Calculated properties

Compound & Symmetry & Case & Theory & Result \\
\hline
Bi₂Sb₂Se₃ & No. 166 & - & r²SCAN+D4 & V/N 30.1 A^3/atom \\
manganese bismuthide (MnBi) & No. 123 & - & r²SCAN with spin-orbit coupling, self-consistent & self-consistent r2SCAN magnetocrystalline anisotropy constant K 10.34 MJ/m³; MCA energy per magnetic atom calculated self-consistently with r²SCAN 2.995 meV \\
vanadium chromium silicide (VCr₃Si₈) & No. 123 & (113) facet & DFT-r2SCAN & work function 4.51 eV \\
vanadium molybdenum fluoride (VMoF₈) & No. 12 & - & HSE06+D3 & largest atom-resolved magnetic moment 1.00 Bohr magnetons; Js 0.00 T; energy by which FM order is favored over the best competing order -22 meV per magnetic atom \\